Within PET-OMat-S (machine-learned potential), a sheet of indium monoselenide is found to have a lowest optical phonon at the zone centre (negative if imaginary) of 61.72 cm⁻¹.
Within DFT-PBE, cubic K3Sb (Fm-3m) (at 1 GPa) (remark: doubtful) is found to have a hole mass (harmonic mean over directions) of 0.455 m_e.